Simulation summary

PBEsol gives Ga$_{4}$As$_{3}$N in #221 a volume of 17 Å^3/atom.